Calculated properties

Crystal; Space group; Case; Functional; Remark; Result
V12Cu3Ga4AlN4; #146; -; r²SCAN; -; bulk modulus 221 GPa
Mn3Zn2Ge5; #63; -; r²SCAN; -; "ρ 6.38 g/cm³; energy above the convex hull of competing phases 129 meV atom⁻¹; E_coh per atom 3.17 eV/atom; Fermi-level density of states 0.37 per eV per atom"
YCo3Ti2N4; #166; -; r²SCAN; -; atomic volume 12 Å3/atom
Fe4Ni2Pt; Cmmm; -; r²SCAN; -; atomic volume 12 Å3/atom
Ca2Fe3O7; #4; -; r²SCAN; -; atomic volume 13 Å3/atom
Sc2Ga3N5; P3m1; -; r²SCAN; the magnetic order is undecided; net magnetic moment μ 0.0 μ_B/atom
aluminum triazide; #166; -; r²SCAN; -; "ρ 0.82 g/cm³; energy above the convex hull of competing phases 659 meV atom⁻¹; E_coh per atom 4.35 eV/atom"
Mn4AgAl3; #123; -; PBEsol; -; atomic volume 12 Å3/atom
Li5RuO4; #12; -; r²SCAN; -; "ρ 3.31 g/cm³; energy above the convex hull of competing phases 13 meV atom⁻¹; E_coh per atom 4.36 eV/atom"
MgCoSb6; #12; -; r2SCAN+rVV10; -; atomic volume 27 Å3/atom
PtO(OH)2; #19; -; r²SCAN; -; atomic volume 8 Å3/atom
K2AgMg4Ga4NOF24; Pm; -; r²SCAN; -; "ρ 3.27 g/cm³; energy above the convex hull of competing phases 20 meV atom⁻¹; E_coh per atom 4.34 eV/atom"
Mg2Sc2O5; P63/mmc; -; r²SCAN; -; ΔEf -3.3 eV/atom
BaFe2O3; I41/amd; -; r²SCAN; -; atomic volume 15 Å3/atom
FeSnO(BO3); #62; -; r2SCAN+U+rVV10; -; atomic volume 12 Å3/atom
Ba3GaTiN4; #15; -; r²SCAN; -; ΔEf -1.1 eV/atom
CuFeRu2O6; C2/m; -; r2SCAN+U; -; "ρ 6.21 g/cm³; energy above the convex hull of competing phases 100 meV atom⁻¹; Fermi-level density of states 0.27 per eV per atom"
Y2Fe3RhGe4; P-4m2; (103) surface; r²SCAN; -; surface energy per unit area 1.2 J m-2
Ni3AlSn; #164; -; r²SCAN; -; ΔEf -0.4 eV/atom
L10 CoNi; -; -; r2SCAN with spin-orbit coupling in second variation; -; orbital contribution μL to the moment of the most magnetic atom in r²SCAN 0.073 Bohr magnetons
K3OsNb2O9; #123; -; HSE06; -; calculated direct band gap 2.11 eV
TiMnFeAl; #216; (331) facet; r²SCAN; -; surface energy per unit area 2.1 J m-2
CrAu7Bi; P2/m; -; r²SCAN; -; net magnetic moment μ 0.0 μ_B/atom
Nb3V3S8; Pmm2; -; r2SCAN+rVV10; -; "ρ 4.88 g/cm³; energy above the convex hull of competing phases 61 meV atom⁻¹; E_coh per atom 5.61 eV/atom"
InSnSiN3; Cc; -; r2SCAN+rVV10; -; atomic volume 13 Å3/atom
GdY3RuI5; #39; -; r²SCAN; -; bulk modulus 22 GPa
Nb2Se3; #11; (10-1) facet; r²SCAN; -; WF 4.8 eV
Zn2Sb2S5; Pnma; no spin; r2SCAN+rVV10; -; "ρ 4.16 g/cm³; E_coh per atom 3.24 eV/atom"
Li5NbO4; #2; -; r²SCAN; -; atomic volume 10 Å3/atom
Mn19Pb4As10; #164; -; r²SCAN; -; "largest site-resolved magnetic moment 4.30 Bohr magnetons; magnetisation μ0M 0.00 T; abs((N_↑ − N_↓)/(N_↑ + N_↓)) at EF 0.00 %; energy advantage of parallel spin alignment over the best alternative arrangement -182 meV per magnetic atom"
Pt2ThO4; I41/a; -; r²SCAN; -; bulk modulus 203 GPa
Hf2PNSe; R-3m; -; r2SCAN+rVV10; -; ΔEf -1.6 eV/atom